compound; symmetry; method; result
B4 Ho1 W1; Pbam, orthorhombic; DFT (r2SCAN); "hole mass (along c) 0.15 m_e; hole mass (along a) 0.87 m_e; hole mass (along b) 2.3 m_e"
F6 In1 Li1 Tl1; P312, trigonal; DFT (r2SCAN); "hole mass (in the ab plane) 1.6 m_e; hole mass (along c) 1.8 m_e"
NaSbSe2; C2/c; r2SCAN+rVV10; "hole mass (at 2° from a) 0.19 m_e; hole mass (along b) 0.26 m_e; hole mass (at 2° from the normal to the ab plane) 0.81 m_e"
F3 O1 Sb1; Immm, orthorhombic; r2SCAN+rVV10; hole mass (along a) 1.9 m_e